MACE-MPA-0 (machine-learned potential) gives stannite CdCu2GeSe4 in I-42m, tetragonal (uniaxially strained by -2.4% along [110]) an energy relative to the unstrained cell of 2.652 meV/atom and a uniaxial stress, positive in tension of -1.463 GPa.

PET-OMat-S (machine-learned potential) predicts that CoCu5Pt in Cm, monoclinic (+1% (001) biaxial strain) has an energy relative to the unstrained cell of 1.810 meV/atom and a mean in-plane stress, positive in tension of 2.344 GPa.